First-principles data

Q: What does DFT-LDA give for ZrTi3O8 [Cmmm]?
A: The energy of formation is -3.46 eV/atom.

Task: estimate the r2SCAN meta-GGA result for Al1 C2 Ta3 [P6₃/mmc].
Answer: density of states within about 0.4 eV of the Fermi level 0.183 states/eV per atom

Q: What does PBE+D3(BJ) give for Mo at the W position (Mo_W) (next to 5 S and 1 Se) in S5 Se1 W3 [Cm] (substituted fraction x = 1/9)?
A: The lattice constant a is 12.36 Å, the lattice constant b is 3.178 Å, the lattice constant c is 9.554 Å, the mean distance from the doped site to its 6 nearest neighbours is 2.429 Å and the change in volume per atom is -0.099 %.

Task: estimate the DFT-LDA result for a neutral Pd-on-S antisite in PdS2 [Pbca] (24-atom cell) (remark: doubtful: the average over energy may be far from the value at the Fermi level itself, and can even change the other way).
Answer: density of states within about 0.4 eV of the Fermi level 0.274 states/eV per atom

Task: estimate the DFT (PBEsol) result for the (110) facet of monoclinic Nb₆C₅ (slab thickness = 13.6 Å).
Answer: work function 2.81 eV

Q: What does PET-OMAD-S (machine-learned potential) give for C1 N5 Nb8 [C222]?
A: The shear modulus (Hill average) is 136.9 GPa, the Young's modulus (Hill average) is 350.4 GPa, the highest zone-centre vibration of the computed cell is 693.6 cm⁻¹, the energy of mixing from Nb4N3 and Nb4C3 in the I4/mmm structure is -4.324 meV/atom, the Poisson's ratio (Hill average) is 0.280 and the longitudinal speed of sound in a polycrystal is 7.343 km/s.

Task: estimate the DFT (PBEsol) result for Co1 Ge1 Ni1 Si1 [Pmc2₁] (remark: doubtful: it includes the strain energy of another functional's geometry).
Answer: energy of formation -0.47 eV/atom

Task: estimate the r²SCAN+rVV10 result for Al2 B12 C1 N13 [P1] (small pair separation).
Answer: calculated widest gap near the Fermi level 2.148 eV and calculated gap between filled and empty levels 1.664 eV

Task: estimate the DFT (PBEsol) result for Si at the As position (Si_As) (site 2 of 2) in ordered K₀.₅Na₀.₅MgAs [Pmm2] (-1.5% biaxial strain in the (100) plane, 1/8 doping).
Answer: lattice constant a 4.387 Å, lattice constant b 4.495 Å, lattice constant c 7.353 Å, mean distance from the doped site to its 4 nearest neighbours 2.708 Å and change in volume per atom 0.196 %

Q: What does DFT (PBEsol) give for Na2LiN3O6 [Imm2]?
A: The lattice constant a is 5.275 Å, the lattice constant b is 10.34 Å, the lattice constant c is 5.412 Å, the density is 2.148 g/cm³, the mean distance to the nearest neighbour is 1.539 Å and the shortest distance between two atoms is 1.260 Å.

Q: What does DFT (PBEsol) give for a neutral As vacancy (V_As) in As1 In3 Sb2 [P3m1] (supercell of 24 atoms) (remark: doubtful)?
A: The density of states within about 0.4 eV of the Fermi level is 0.203 states/eV per atom.

Q: What does PBE+D4 give for a sheet of O4 P1 Sb1 [P2₁/m] (2 monolayers)?
A: The cleavage energy is 0.78 J/m2.

Q: What does DFT (PBEsol) give for Cl at the Se position (Cl_Se) (next to 1 Cd and 3 Cu) in Cd1 Cu1 Se2 [R3m] (12.5% Cl doping)?
A: The lattice constant a is 4.051 Å, the lattice constant c is 20.14 Å, the mean distance from the doped site to its 4 nearest neighbours is 2.583 Å and the change in volume per atom is 1.254 %.

Task: estimate the r2SCAN meta-GGA result for Si at the Al position (Si_Al) in fluorite-type PtAl₂ (substituted fraction x = 1/16).
Answer: density of states within about 0.4 eV of the Fermi level 0.366 states/eV per atom

Q: What does DFT (PBE) give for HfTiZrNbO8 [P2]?
A: The energy of formation is -3.13 eV/atom.

Q: What does DFT-LDA give for ordered Al₂Zr₀.₅Ti₀.₅O₅ [Amm2]?
A: The energy of formation is -3.40 eV/atom.